First-principles data

ZrNi2As2 in I4/mmm by rSCAN (remark: doubtful: it includes the strain energy of another functional's geometry) -> E<sub>f</sub> -0.6 eV per atom
NbV<sub>2</sub>B<sub>4</sub> in Immm, no. 71 by PET-OMat-S (machine-learned potential) -> E<sub>f</sub> -0.8 eV per atom
Al<sub>4</sub>In<sub>2</sub>N<sub>3</sub>P<sub>3</sub> in Cm, no. 8 by PBEsol -> E<sub>f</sub> -0.5 eV per atom
SnZrBr6 in C2/m by PET-OMat-S+D3(BJ) (machine-learned potential) -> E<sub>f</sub> -1.4 eV per atom
SnHfGe<sub>2</sub>O<sub>8</sub> in C2/m, no. 12 by PBEsol -> E<sub>f</sub> -2.2 eV per atom
LiYBaTe<sub>3</sub> in P2<sub>1</sub>/m, no. 11 by PET-MAD-S 1.6+D3(BJ) (machine-learned potential) -> E<sub>f</sub> -1.8 eV per atom
Zn<sub>3</sub>HgMgSe<sub>5</sub> in Imm2, no. 44 by HSE06 -> E<sub>f</sub> -0.9 eV per atom
half-Heusler PbNiTi by LDA -> E<sub>f</sub> -0.2 eV per atom
Ni<sub>6</sub>FeCo<sub>2</sub> in C2/m, no. 12 by PBEsol -> E<sub>f</sub> 0.0 eV per atom
FePt4AgGa2 in P4/mmm by r²SCAN (remark: not the ground state; doubtful: it includes the strain energy of another functional's geometry) -> E<sub>f</sub> -0.4 eV per atom
Ir<sub>5</sub>Ta in C2/m, no. 12 by LDA -> E<sub>f</sub> -0.4 eV per atom
PtSiGe in Imma, no. 74 by PBEsol -> E<sub>f</sub> -0.4 eV per atom
SnTe in P6<sub>3</sub>/mmc, no. 194 by RPA@r2SCAN -> E<sub>f</sub> -0.2 eV per atom; vs measured: SnTe (Fm-3m): formation enthalpy = -15.04 kcal/mol
Co2ZnGa in I4/mmm by r²SCAN (remark: doubtful: it includes the strain energy of another functional's geometry) -> E<sub>f</sub> 0.0 eV per atom
HgPbTe<sub>2</sub> in C2, no. 5 by r²SCAN -> E<sub>f</sub> -0.2 eV per atom
InB3AsSb3 in Amm2 by PBEsol -> E<sub>f</sub> 0.4 eV per atom